We ran TASK on monoclinic ordered SrPb2I2.5Br3.5 (space group Pm) and found that its average electron effective mass is 0.65 m₀.
We ran DFT-HSE06 on tetragonal Ta3W4Mo (space group P4/mmm) and found that its mean density of states in a window of roughly ±0.2 eV centred on E_F is 0.436 states/eV per atom.